First-principles data

r2SCAN meta-GGA predicts that SrPt5Ge2 (Immm) has a mass per unit volume of 14.14 g/cm3, an energy relative to competing phases of 6 meV per atom, an E_coh of 5.41 eV per atom and a D(EF) of 0.31 per eV per atom.
r2SCAN+U predicts that La₃MoO₇ (P2₁2₁2₁, #19) has a mass per unit volume of 6.31 g/cm3 and an energy relative to competing phases of -5 meV per atom.
r2SCAN meta-GGA gives CaSc₄O₆ (Cmcm, #63) a mass per unit volume of 4.12 g/cm3, an energy relative to competing phases of 50 meV per atom, an E_coh of 6.66 eV per atom and a D(EF) of 0.32 per eV per atom.
r2SCAN meta-GGA predicts that InPaO₄ (I4₁/a, #88) has a mass per unit volume of 8.84 g/cm3, an energy relative to competing phases of 12 meV per atom and an E_coh of 6.36 eV per atom.